Simulation summary

hexagonal Sc3CoAl (P63/mmc, #194) by MACE-MPA-0 (machine-learned potential) => lowest zone-centre optic mode frequency (negative when imaginary) -47.15 cm-1
C12H6Se6 (C2/c), at 6 GPa by PET-OMat-S+D3(BJ) (machine-learned potential) => lowest zone-centre optic mode frequency (negative when imaginary) 44.45 cm-1
Ta4Cu (I4/m) by PET-OMat-S (machine-learned potential) => lowest zone-centre optic mode frequency (negative when imaginary) 96.54 cm-1
trigonal LaDyCu2Si2 (P-3m1, #164) by SevenNet-0 (machine-learned potential) => lowest zone-centre optic mode frequency (negative when imaginary) 71.75 cm-1